formula; case; method; remark; result
iodine transfer from adsorbed SiH2I to the Si-terminated TiSi(210) surface (b < c < a setting) to form adsorbed SiH2; -; rev-vdW-DF2; the saddle has no imaginary mode on a rigid slab; "d_TS(Si-I), breaking bond 3.67 Å; Bader charge on the adsorbate in the transition state (net) -0.77 e; zero-point energy correction to the forward activation energy -0.01 eV"
isolated Mo adatom on single-layer WS2; -; r²SCAN+rVV10; functionals disagree on its spin; "d_TS(ad–S), shortest, lowest-barrier hop 2.69 Å; adatom z coordinate at the saddle point of the easiest hop, with the clean surface's topmost atom at z = 0 2.19 Å; net atomic charge from Bader analysis at the saddle of the easiest hop 0.40 e; Hirshfeld spin moment (absolute value) of the diffusing adatom at the top of the lowest hopping barrier 5.10 μ_B"
interstitial hydrogen in amorphous indium gallium oxide (In:Ga = 2:1); 180-atom sample no. 8, Fermi level at the conduction band minimum, against ½H2; r2SCAN meta-GGA; "a learned potential made the glass; not checked against measurements"; "formation energy at the most stable site in charge state +1 -1.43 eV; formation energy E_f at the most favorable site for charge -1, with the -1 state restricted to the hydride 1.46 eV"
erbium-doped ZrO2 in the polar Pca2_1 phase, Er on 12.5% of cation sites with compensating V_O on 3.12% of O sites; stress-free, one quasi-random Zr28Er4O62 cell, single domain, axis 1 the long one and 3 along the polarization as counted from fluorite; DFT (PBEsol); "not checked against measurements; a more distorted form of the stress-free polar phase is lower"; "elastic tensor component C44 67 GPa; elastic tensor component C55 66 GPa; elastic tensor component C66 96 GPa"
gas-phase reaction AlH2I → AlHI + H; -; r²SCAN-D4//PBE0-D3(BJ); not checked against measurements; 298 K enthalpy of reaction 326.8 kJ/mol
amorphous InGaZnO4 of low density (4.75 g/cm³); "O atom (bonded to 2 In and 2 Ga; 3.10 Å from the defect) at an O vacancy holding one H (charge -1; as H on metal; the missing O was bonded to 3 In; nearest metals In at 1.6 Å, In at 1.9 Å, In at 2.1 Å, Zn at 3.0 Å and Zn at 3.3 Å)"; r2SCAN meta-GGA; "such values missed their lab check; a learned potential made the glass; it may ionize in a larger cell; metals trap two of the electrons, and in HSE06 such forms are almost never as stable as charge +1"; "¹⁷O NMR quadrupolar coupling parameter C_Q -2.40 MHz; quadrupolar asymmetry 0.76"
the aqueous cleavage of the Si-Ge bond of SiH2(GeH3)-GeH3 (a cluster model of SiGe) by HCl; 3 further explicit waters, etchant at 1 mol/L, its parts already together, direct path with no adduct; r²SCAN-D4/SMD//B3LYP-D4; "this method missed its lab check; rough, as its top isn't a saddle; ωB97M-V's barriers for Ge and SiGe are far above those from measured etch rates"; "largest free energy barrier at 25 °C measured from the reactants or any preceding minimum 118.8 kJ/mol; log10 of the pseudo-first-order Eyring rate constant per bond in s⁻¹ at 25 °C and 1 mol/L preassociated etchant -8.0"
OH-terminated amorphous SiO2 (4.1 OH nm⁻²); "etch step (*O)SiF3 + PF5(g) → *OPF4 + SiF4(g) (PF5 breaking the last Si-O back bond; once the site has reacted with 2 HF), at the Si that starts bonded to F at 1.56, F at 1.57, F at 1.57 and O at 1.60 Å, whose 1.60 Å bond breaks, 1.45 nm² cell"; HSE06-D3(BJ)//r²SCAN+rVV10 with a ωB97M-V cluster correction; "r2SCAN+rVV10 missed its lab check on barriers; one patch of a glass that a learned potential made; one site of one small amorphous model; the surface is metastable, as it has a lower form"; "E_act (adsorbed reactants → TS) 1.26 eV; ΔE‡ measured from the separated reactants 0.91 eV; reverse barrier height measured from the adsorbed product state 1.07 eV; overall energy barrier (largest increase from any state to a subsequent one, including desorption) 1.26 eV"